At the r2SCAN meta-GGA level, YNi2In5 (Immm) shows a mean Y Bader volume of 19.2 Å3, a mean Ni Bader volume of 17.6 Å3 and a mean In Bader volume of 22.3 Å3. According to r²SCAN+rVV10, Ga2AsSe4 (P4/nnc) has a mean Ga Bader volume of 13.5 Å3, a mean As Bader volume of 22.5 Å3 and a mean Se Bader volume of 30.7 Å3. At the r²SCAN+U level, MnSnWO6 (P-31c) shows a mean Mn Bader volume of 10.6 Å3, a mean Sn Bader volume of 9.9 Å3, a mean W Bader volume of 8.5 Å3 and a mean O Bader volume of 13.3 Å3. At the r2SCAN meta-GGA level, Mg6Pt5 (Cmmm) shows a mean Mg Bader volume of 5.6 Å3 and a mean Pt Bader volume of 30.0 Å3.